Compound & Symmetry & Case & Method & Remark & Result & experimental value \\
\hline
Ti$_{4}$WC$_{4}$N & R-3m & - & PBEsol & - & average DOS within approximately ±0.2 eV of the Fermi level 0.337 states/eV per atom & - \\
TaAu6Sb & P4/mmm & on the lattice of TaPd6Sb & optB86b-vdW & - & average DOS within approximately ±0.2 eV of the Fermi level 0.620 states/eV per atom & - \\
HfTi$_{2}$B$_{4}$ & Immm & - & PBEsol & - & average DOS within approximately ±0.2 eV of the Fermi level 0.316 states/eV per atom; Voigt–Reuss–Hill shear modulus 221.0 GPa; Hill Young's modulus E$_{H}$ 504.6 GPa; Poisson's ratio (Hill) 0.142; longitudinal acoustic velocity (polycrystalline average) 8.443 km s⁻¹; aggregate shear-wave velocity V$_{S}$ 5.455 km s⁻¹ & - \\
Nb3MoAl2C2 & P3m1 & - & PET-OMat-S (machine-learned potential) & without LO-TO splitting & highest Γ-point phonon frequency 630 1/cm & - \\
RbPtF$_{6}$ & R-3m & - & LDA & - & average DOS within approximately ±0.2 eV of the Fermi level 1.423 states/eV per atom & - \\
BaSrNb4O12 & P2/m & +2.4% biaxial strain in the (100) plane, other dimensions held & PBEsol & - & CBM effective mass 0.76 m₀ & - \\
PtMn & P4/mmm & (100) biaxial strain, ε = +1% & HSE03 & - & maximum site-projected spin moment 4.273 Bohr magnetons & unstrained PtMn (tetragonal, P4/mmm): ordered moment 4.3 μB (for Mn, 290 K) \\
Sc$_{3}$Co$_{2}$Ag$_{3}$ & P-62m & - & SevenNet-l3i5 (machine-learned potential) & - & E$_{form}$ -0.29 eV/atom & - \\
PtRu & R-3m & - & SevenNet-l3i5 (machine-learned potential) & - & atomic volume 14.8 Å^3/atom & - \\
K$_{2}$Li$_{2}$MoO$_{4}$ & C2/m & - & PBEsol & - & ρ 3.618 g/cm^3; mean nearest-neighbour distance 2.072 angstrom; lattice parameter a 11.61 angstrom; length of lattice vector b 3.293 angstrom; cell parameter along the c axis 8.347 angstrom; angle β between the conventional lattice vectors a and c 133.5 deg & - \\
LuNi$_{4}$Ga$_{2}$Al & R-3m & - & SevenNet-0 (machine-learned potential) & - & atomic volume 14.1 Å^3/atom & - \\
stannite Cu2CdGeSe4 & I-42m & -4.5% biaxial strain in the (100) plane, other dimensions held & r2SCAN & - & E$_{strain}$ 45.55 meV/atom; ⟨σ$_{∥}$⟩ (tension positive) -7.575 GPa & - \\
InGaB2N4 & I-42m & - & LDA & - & E$_{form}$ -0.51 eV/atom & - \\
MnCo$_{2}$Ni$_{5}$ & Cmmm & - & r2SCAN & doubtful: it includes the strain energy of another functional's geometry & E$_{form}$ -0.05 eV/atom & - \\
CuAgBiF$_{8}$ & Cm & under uniaxial strain of -0.75% in the [100] direction & r2SCAN & - & maximum site-projected spin moment 0.779 Bohr magnetons & - \\
Co2MnGa & P4/mmm & P4/mmm order with 67% unlike pairs & SOGGA & doubtful: it includes the strain energy of another functional's geometry & relative energy E$_{rel}$ (reference: Fm-3m ordering) 46.41 meV/atom & - \\